CsCl (P-6m2) was studied in r2SCAN+rVV10, where its ρ_calc equals 3.37 g/cc, its formation energy ΔE_cp relative to the most competing phases equals 43 meV per atom and its atomization energy per atom equals 3.34 eV per atom. As measured, CsCl (Pm-3m) has a density of 3.97 g/cm³ (288 to 298 K) and a cohesive energy of 153.1 kcal/mol.
KHf2Se6 (Immm) was studied in r2SCAN+rVV10, where its E_f equals -1.31 eV per atom.
U2NSe2 (Pmmn) was studied in r2SCAN, where its ρ_calc equals 9.70 g/cc, its formation energy ΔE_cp relative to the most competing phases equals 40 meV per atom, its atomization energy per atom equals 5.87 eV per atom and its N(E_F) equals 0.38 per eV per atom.
Within r2SCAN+rVV10, LiTiP2Se6 (R3) (remark: the magnetic order is undecided) is found to have a largest atomic magnetic moment of 0.78 μB, a magnetization of 0.05 T and an energy by which FM order is favored over the best competing order of 0.2 meV per magnetic atom.
Ba2FeInO5 (Imma) was studied in r2SCAN+U, where its computed band gap equals 2.32 eV.
Within r2SCAN, YCo2NiB2 (Cmmm) (no spin) is found to have a V/N of 10.8 Å³/atom.
CaMgTe2 (P3m1) was studied in r2SCAN+rVV10, where its V/N equals 33.4 Å³/atom.
Within r2SCAN, BiHgF5 (P3m1) is found to have a ρ_calc of 8.26 g/cc, a formation energy ΔE_cp relative to the most competing phases of 103 meV per atom and an atomization energy per atom of 3.10 eV per atom.